Q: What does DFT (PBE) give for a (11-20) slab of hexagonal titanium aluminide (TiAl) (P-6m2) (5.8 Å thick film)?
A: The surface energy is 1.46 J/m2.

Task: estimate the MACE-MPA-0 (machine-learned potential) result for a neutral Zr vacancy in tetragonal CuZrSiP (P4/nmm) (32 atoms per supercell, pure elements as reference).
Answer: formation energy 4.42 eV

Task: estimate the DFT (PBEsol) result for a Te substitutional on I in orthorhombic potassium tetrafluoroiodate (KIF4) (Fmmm) (on 1 of 4 sublattice sites).
Answer: net spin moment of the cell 1 μB and largest spin moment on one atom 0.384 μB

Task: estimate the rev-vdW-DF2 result for a sheet of Hf2ZrTiN4Br4 (Fmm2) (1 layer) (remark: doubtful).
Answer: ionization potential 6.65 eV

Task: estimate the RPBE result for the (010) surface of PdCuSn2 (Pnnm) (10.6 Å film) (remark: doubtful: it includes the strain energy of another functional's geometry).
Answer: surface energy 0.71 J/m2

Task: estimate the DFT (PBE) result for a neutral Si vacancy in fluorite-type cobalt disilicide (supercell of 24 atoms).
Answer: density of states within about 0.4 eV of the Fermi level 0.452 states/eV per atom

Task: estimate the PBE+D3(BJ) result for a neutral S interstitial in trigonal Sn2S3Se (P3m1) (36 atoms per supercell, pure elements as reference).
Answer: formation energy 1.04 eV

Q: What does DFT (PBEsol) give for orthorhombic NiPdGeSi(010) (Pmc21) (12.1 Å thick film)?
A: The work function is 4.37 eV.

Q: What does DFT (PBE) give for Al6N4AsP (Cm)?
A: The longitudinal speed of sound in a polycrystal is 8.428 km/s, the transverse speed of sound in a polycrystal is 4.795 km/s and the elastic Debye temperature is 665.4 K.

Task: estimate the DFT (PBEsol) result for a Se substitutional on Sb (next to 1 Ga and 3 In) in trigonal GaIn2AsSb2 (P3m1) (on 1 of 8 sublattice sites) (remark: doubtful).
Answer: substitution energy -0.60 eV

Q: What does DFT (PBEsol) give for a neutral Si interstitial in Si3C2Ge (P3m1) (24-atom cell)?
A: The largest shift of a host atom is 2.288 Å.

Q: What does SevenNet-0 (machine-learned potential) give for orthorhombic ZrHfSc4O10 (Amm2)?
A: The volume is 13.8 Å³/atom.

Q: What does PW91 give for rhombohedral Zn3Mg2S3Se2(11-20) (R3m) (3.9 Å thick film)?
A: The ionization potential is 6.18 eV.

Q: What does HSE06 hybrid DFT give for Sb substituting for Mg in MgCd2Se3 (P21) (1 in 4) (remark: doubtful)?
A: The computed widest gap near the Fermi level is 0.811 eV.

Q: What does MACE-MPA-0+D3(BJ) (machine-learned potential) give for a neutral In antisite on the Ga site (next to 1 In and 3 S) in trigonal Ga3InSe2S2 (P3m1) (32 atoms per supercell, pure elements as reference)?
A: The formation energy is 0.21 eV.

Task: estimate the DFT (PBE) result for pyrochlore indium germanate.
Answer: formation energy -1.57 eV/atom

Q: What does DFT (PBEsol) give for orthorhombic AgK2As (Cmcm)?
A: The bulk modulus is 23 GPa.

Q: What does SevenNet-l3i5 (machine-learned potential) give for a nanosheet of orthorhombic carbon (C) (Fmmm) (2L) (remark: doubtful: it includes the strain energy of another functional's geometry)?
A: The cleavage energy is -0.09 J/m2.

Q: What does DFT (PBEsol) give for a neutral O vacancy (site 2 of 4) in orthorhombic Ti2HfGeO8 (Cmm2) (supercell of 24 atoms)?
A: The mean outward shift of the defect site's first shell of neighbours is 0.084 Å and the largest shift of a host atom is 0.237 Å.

Task: estimate the rev-vdW-DF2 result for a nanosheet of r-boron nitride (R3m) (4L) (remark: doubtful).
Answer: electron affinity 1.61 eV
In experiments on BN (cubic, F-43m), the electron affinity is -0.3 eV.

Q: What does DFT (PBEsol) give for monoclinic Al2AsP (P21/m)?
A: The formation energy is -0.22 eV/atom.

Q: What does DFT (PBEsol) give for a neutral Se vacancy in orthorhombic hafnium silicon selenide (HfSiSe) (Pmmn) ((100)-oriented, in-plane biaxial strain of -1%, supercell size 24 atoms)?
A: The largest shift of a host atom is 0.060 Å.

Q: What does PET-OMat-S (machine-learned potential) give for PbGeCSi (R3m)?
A: The bulk modulus is 71 GPa.

Q: What does HSEsol give for a nanosheet of In2SeS (remark: doubtful)?
A: The electron affinity is 4.24 eV.

Task: estimate the DFT (PBE) result for trigonal AlTaTiC (P-3m1).
Answer: volume 14.2 Å³/atom

Task: estimate the HSE06 hybrid DFT result for orthorhombic Ti3SrBa2O9 (Pmm2).
Answer: computed widest gap near the Fermi level 3.236 eV and computed gap between filled and empty levels 3.236 eV

Task: estimate the SevenNet-l3i5 (machine-learned potential) result for a neutral N antisite on the P site (next to 1 Al and 3 In) in trigonal AlIn2NP2 (P3m1) (24 atoms per supercell, pure elements as reference).
Answer: formation energy 0.32 eV

Q: What does SCAN give for rhombohedral Zn2Cd3S3Se2 (R3m) (remark: doubtful: it includes the strain energy of another functional's geometry)?
A: The formation energy is -0.78 eV/atom.

Q: What does DFT (PBE) give for a Fe substitutional on Mn in manganese aluminate spinel (on 1 of 8 sublattice sites)?
A: The net spin moment of the cell is 1 μB and the largest spin moment on one atom is 3.866 μB.

Q: What does r2SCAN meta-GGA give for an As substitutional on Ge in orthorhombic Si4C3Ge (Amm2) (on 1 of 4 sublattice sites)?
A: The substitution energy is -0.66 eV.

Task: estimate the DFT-LDA result for a (001)-cut slab of hafnium carbide (HfC) (thickness: approx. 12 Å).
Answer: work function 4.49 eV

Q: What does DFT (PBEsol) give for a (10-10) slab of hexagonal tantalum nitride (TaN) (P-62m) (7.5 Å thick film)?
A: The mean distance to the nearest neighbour is 2.076 Å, the distance between the film's outermost nuclei is 5.589 Å and the shortest distance between two atoms is 2.042 Å.